Simulation summary

| Compound | Symmetry | Functional | Theoretical band gap [eV] |
|---|---|---|---|
| orthorhombic Ru2Pt3Ag3 | Pmm2, No. 25 | HSE06 | 0.00 |